A Si atom occupying a Hf lattice site in o-HfO2 (Pca2_1) (charge +1, spin 1/2, about C1 symmetry, nucleus: O with 3 Hf at 2.00 to 2.22 Å, 2.84 Å from the atom with the most spin) was studied in r2SCAN on HSE06 geometries (remark: the electron may be partly the host's own; in a test radical the isotropic part was over 25% off the all-electron value), where its isotropic ¹⁷O hyperfine coupling a equals -7.27 MHz and its axial ¹⁷O hyperfine coupling b (A∥ = a + 2b) equals -5.92 MHz.
Within DD-PBE0 on HSE06 geometries, C on O's site in α-Al2O3 (R-3c) (charge +1, spin 1/2, about C1 symmetry, nucleus: O with 4 Al at 1.83 to 1.99 Å, 2.51 Å from the atom with the most spin) (remark: this charge is never the stable one) is found to have an isotropic ¹⁷O hyperfine coupling a of -23.2 MHz, an axial ¹⁷O hyperfine coupling b (A∥ = a + 2b) of -9.73 MHz, a quadrupole coupling eQVzz/h of ¹⁷O of 2.55 MHz and a net spin on the atom (in its Voronoi cell) of 0.056 electrons.
Within DFT-HSE06, a B atom occupying a Si lattice site paired with a Cu interstitial defect in alpha-quartz SiO2 (charge +1, spin 1/2, about C1 symmetry, nucleus: O with 1 B at 1.59 Å, 1 Si at 1.65 Å and 1 Cu at 1.84 Å, 1.84 Å from the atom with the most spin) is found to have an isotropic ¹⁷O hyperfine coupling a of -33.7 MHz, an axial ¹⁷O hyperfine coupling b (A∥ = a + 2b) of -16.1 MHz, a quadrupole coupling eQVzz/h of ¹⁷O of 5.89 MHz, a field-gradient asymmetry η of 0.46, a net spin on the atom (in its Voronoi cell) of 0.085 electrons and a net s spin on the atom (in its PAW sphere) of 0.004 electrons.
Ga on Zn's site next to Zn on Ga's site in InGaZnO4 (P2/m) (Ga and Zn ordered in rows, charge +1, spin 1/2, about C1 symmetry, nucleus: O with 1 Ga at 1.95 Å and 2 Zn at 2.04 to 2.07 Å, with the most spin) was studied in r2SCAN on HSE06 geometries (remark: in a test radical the isotropic part was over 25% off the all-electron value), where its isotropic ¹⁷O hyperfine coupling a equals -70.8 MHz and its axial ¹⁷O hyperfine coupling b (A∥ = a + 2b) equals -77.4 MHz.
Within r2SCAN on HSE06 geometries, a N interstitial defect in ordered Hf0.5Zr0.5O2 (Pc) (polar orthorhombic phase, Hf and Zr in alternate (001) planes, charge -2, spin 1/2, about C1 symmetry, nucleus: O with 1 Zr at 2.05 Å and 2 Hf at 2.06 to 2.19 Å, 2.44 Å from the atom with the most spin) (remark: this charge is never the stable one; in a test radical the isotropic part was over 25% off the all-electron value) is found to have an isotropic ¹⁷O hyperfine coupling a of -21.1 MHz and an axial ¹⁷O hyperfine coupling b (A∥ = a + 2b) of -7.54 MHz.
The O self-interstitial in β-Ga2O3 (C2/m) (charge -1, spin 1/2, about Ci symmetry, nucleus: O with 3 Ga at 1.87 to 1.93 Å and 1 O at 2.13 Å, 2.13 Å from the atom with the most spin, mean of 2 alike) was studied in DFT-HSE06 (remark: this charge is never the stable one), where its isotropic ¹⁷O hyperfine coupling a equals -52.3 MHz, its axial ¹⁷O hyperfine coupling b (A∥ = a + 2b) equals -29.9 MHz, its quadrupole coupling eQVzz/h of ¹⁷O equals 3.10 MHz, its field-gradient asymmetry η equals 0.20, its net spin on the atom (in its Voronoi cell) equals 0.164 electrons and its net s spin on the atom (in its PAW sphere) equals 0.007 electrons.